Calculated properties

NiSi (Pnma, No. 62), suspended (010)-oriented film, 0.5 nm in thickness,, 3-atomic-layer-thick film
functional: DFT (r2SCAN)
remark: not checked against measurements
E − E$_{bulk}$ per atom at 0 K: 0.585 eV/atom
excess energy per unit nominal surface area at 0 K: 1.97 J/m^2

W (Im$\bar{3}$m, No. 229), suspended (100)-oriented film, 0.48 nm in thickness,, 3-atomic-layer-thick film
functional: PBEsol on rescaled r2SCAN geometries
remark: not checked against measurements
E − E$_{bulk}$ per atom at 0 K: 1.881 eV/atom
excess energy per unit nominal surface area at 0 K: 4.54 J/m^2

CuAl$_2$ (I4/mcm, No. 140), isolated [100] wire in vacuum, 0.6 nm in diameter,, modeled as a periodic Al$_8$Cu$_4$ cell of 12 atoms
functional: RPBE on rescaled r2SCAN geometries
remark: not checked against measurements; partly reconstructed from the ideal cut
E − E$_{bulk}$ per atom at 0 K: 0.742 eV/atom
excess energy per unit nominal surface area at 0 K: 1.20 J/m^2

TiN (Fm$\bar{3}$m, No. 225), suspended (110)-oriented film, 0.75 nm in thickness,, 5-atomic-layer-thick film
functional: DFT (r2SCAN)
remark: not checked against measurements
E − E$_{bulk}$ per atom at 0 K: 0.475 eV/atom
excess energy per unit nominal surface area at 0 K: 3.00 J/m^2

Ag (Fm$\bar{3}$m, No. 225), suspended (111)-oriented film, 1.19 nm in thickness,, 5-atomic-layer-thick film
functional: PBEsol on rescaled r2SCAN geometries
remark: not checked against measurements
E − E$_{bulk}$ per atom at 0 K: 0.178 eV/atom
excess energy per unit nominal surface area at 0 K: 1.00 J/m^2

NbP (I4$_1$md, No. 109), isolated [110] wire in vacuum, 1.25 nm in diameter,, modeled as a periodic Nb$_{18}$P$_{18}$ cell of 36 atoms
functional: RPBE on rescaled r2SCAN geometries
remark: not checked against measurements; partly reconstructed from the ideal cut
E − E$_{bulk}$ per atom at 0 K: 0.590 eV/atom
excess energy per unit nominal surface area at 0 K: 1.82 J/m^2

Pt (Fm$\bar{3}$m, No. 225), suspended (100)-oriented film, 1.18 nm in thickness,, 6-atomic-layer-thick film
functional: DFT (PBEsol)
remark: not checked against measurements
E − E$_{bulk}$ per atom at 0 K: 0.358 eV/atom
excess energy per unit nominal surface area at 0 K: 2.24 J/m^2

Al$_3$Sc (Pm$\bar{3}$m, No. 221), isolated [110] wire in vacuum, 1.16 nm in diameter,, modeled as a periodic Al$_{27}$Sc$_9$ cell of 36 atoms
functional: DFT (r2SCAN)
remark: not checked against measurements
E − E$_{bulk}$ per atom at 0 K: 0.578 eV/atom
excess energy per unit nominal surface area at 0 K: 1.58 J/m^2

Mo$_3$Al (Pm$\bar{3}$n, No. 223), suspended (100)-oriented film, 0.68 nm in thickness,, 5 atomic layers thick, with two Al/Mo-terminated surfaces
functional: DFT (r2SCAN)
remark: not checked against measurements; magnetic here, unlike the bulk, perhaps spuriously
energy ΔE above the bulk crystal at T = 0 K with Al metal as the reservoir for atoms in excess of stoichiometry: 0.757 eV/atom
surface energy per nominal area at 0 K (excess atoms referenced to Al metal): 2.72 J/m^2

TaN (P$\bar{6}$m2, No. 187), suspended (0001)-oriented film, 0.43 nm in thickness,, atomic layers: 3, termination: Ta on both faces
functional: RPBE on rescaled r2SCAN geometries
remark: not checked against measurements
energy ΔE above the bulk crystal at T = 0 K with Ta metal as the reservoir for atoms in excess of stoichiometry: 0.920 eV/atom
surface energy per nominal area at 0 K (excess atoms referenced to Ta metal): 2.91 J/m^2

IrSi (Pnma, No. 62), suspended (100)-oriented film, 0.55 nm in thickness,, slab of 6 atomic layers cleaved to leave Si 1.00 Å above the underlying Ir plane on each face
functional: RPBE on rescaled r2SCAN geometries
remark: not checked against measurements
E − E$_{bulk}$ per atom at 0 K: 0.740 eV/atom
excess energy per unit nominal surface area at 0 K: 2.28 J/m^2

RuAl (Pm$\bar{3}$m, No. 221), isolated [110] wire in vacuum, 1.2 nm in diameter,, modeled as a periodic Al$_{18}$Ru$_{18}$ cell of 36 atoms
functional: DFT (r2SCAN)
remark: not checked against measurements; magnetic here, unlike the bulk, perhaps spuriously
E − E$_{bulk}$ per atom at 0 K: 0.768 eV/atom
excess energy per unit nominal surface area at 0 K: 2.78 J/m^2